First-principles data

Q: What does r2SCAN meta-GGA give for ZrOS (P2_13) (remark: no self-trapped carrier was found)?
A: The self-trapping energy EST for electrons is 0.00 eV and the EST (electron localised on a metal or metalloid) is 0.00 eV.

Task: estimate the r2SCAN meta-GGA result for MgCdO2 (R-3m) (remark: no self-trapped carrier was found).
Answer: self-trapping energy EST for electrons 0.00 eV

Q: What does r2SCAN meta-GGA give for BiTaO4 (P-1) (remark: no self-trapped carrier was found)?
A: The self-trapping energy EST for electrons is 0.00 eV.

Q: What does r2SCAN meta-GGA give for Sr3Ga4O9 (P-1) (remark: no self-trapped carrier was found)?
A: The self-trapping energy EST for electrons is 0.00 eV.

Q: What does r2SCAN meta-GGA give for TiV2O7 (Pa-3) (remark: no self-trapped carrier was found)?
A: The self-trapping energy EST for electrons is 0.00 eV and the EST (electron localised on a metal or metalloid) is 0.00 eV.

Q: What does r2SCAN meta-GGA give for delafossite CuAlO2 (R-3m) (remark: no self-trapped carrier was found)?
A: The self-trapping energy EST for electrons is 0.00 eV.

Q: What does r2SCAN meta-GGA give for hexagonal YGaO3 (P6_3cm) (remark: no self-trapped carrier was found)?
A: The self-trapping energy EST for electrons is 0.00 eV.

Task: estimate the r2SCAN meta-GGA result for brookite TiO2 (remark: no self-trapped carrier was found).
Answer: self-trapping energy EST for electrons 0.00 eV

Task: estimate the r2SCAN meta-GGA result for PbIn2O5 (Cmcm) (remark: no self-trapped carrier was found).
Answer: self-trapping energy EST for electrons 0.00 eV

Task: estimate the r2SCAN meta-GGA result for BaMgO2 (P3_121) (remark: no self-trapped carrier was found).
Answer: self-trapping energy EST for electrons 0.00 eV

Q: What does r2SCAN meta-GGA give for YVO4 (I4_1/amd)?
A: The self-trapping energy EST for electrons is 0.39 eV, the electron polaron level depth (E_CBM − ε_pol) is 1.28 eV and the EST (electron localised on a metal or metalloid) is 0.39 eV.

Task: estimate the r2SCAN meta-GGA result for orthorhombic LaTaO4 (remark: no self-trapped carrier was found).
Answer: self-trapping energy EST for electrons 0.00 eV

Task: estimate the r2SCAN meta-GGA result for monoclinic AlNbO4.
Answer: self-trapping energy EST for electrons 0.43 eV and electron polaron level depth (E_CBM − ε_pol) 1.29 eV

Q: What does r2SCAN meta-GGA give for NaNbO2 (P63/mmc) (remark: no self-trapped carrier was found)?
A: The self-trapping energy EST for electrons is 0.00 eV.

Q: What does r2SCAN meta-GGA give for ordoñezite (ZnSb2O6) (remark: no self-trapped carrier was found)?
A: The self-trapping energy EST for electrons is 0.00 eV and the EST (electron localised on a metal or metalloid) is 0.00 eV.

Q: What does r2SCAN meta-GGA give for MgHfO3 (R-3)?
A: The self-trapping energy EST for electrons is 0.70 eV, the electron polaron level depth (E_CBM − ε_pol) is 2.00 eV and the EST (electron localised on a metal or metalloid) is 0.70 eV.

Q: What does r2SCAN meta-GGA give for Rb2Sn3O7 (Pnma) (remark: no self-trapped carrier was found)?
A: The self-trapping energy EST for electrons is 0.00 eV.

Task: estimate the r2SCAN+rVV10 result for BiScSe3 (Pnma) (remark: no self-trapped carrier was found).
Answer: self-trapping energy EST for electrons 0.00 eV and EST (electron localised on a metal or metalloid) 0.00 eV

Q: What does r2SCAN meta-GGA give for Ag2HgSiO4 (Pmn2_1) (remark: no self-trapped carrier was found)?
A: The self-trapping energy EST for electrons is 0.00 eV.

Q: What does r2SCAN meta-GGA give for BaSr3Ti4O12 (I4mm) (remark: no self-trapped carrier was found)?
A: The self-trapping energy EST for electrons is 0.00 eV and the EST (electron localised on a metal or metalloid) is 0.00 eV.

Q: What does r2SCAN meta-GGA give for HfOS (P213) (remark: no self-trapped carrier was found)?
A: The self-trapping energy EST for electrons is 0.00 eV and the EST (electron localised on a metal or metalloid) is 0.00 eV.

Task: estimate the r2SCAN meta-GGA result for Bi2Si3O9 (P63/m).
Answer: self-trapping energy EST for electrons 0.46 eV and electron polaron level depth (E_CBM − ε_pol) 1.81 eV

Q: What does r2SCAN meta-GGA give for monoclinic HfO2 (P2_1/c)?
A: The self-trapping energy EST for electrons is 0.07 eV, the electron polaron level depth (E_CBM − ε_pol) is 0.80 eV and the EST (electron localised on a metal or metalloid) is 0.07 eV.

Q: What does r2SCAN meta-GGA give for wolframite-type ScTaO4 (P2/c)?
A: The self-trapping energy EST for electrons is 0.41 eV, the electron polaron level depth (E_CBM − ε_pol) is 1.19 eV and the energy level below the CBM of an electron self-trapped on Ta is 1.19 eV.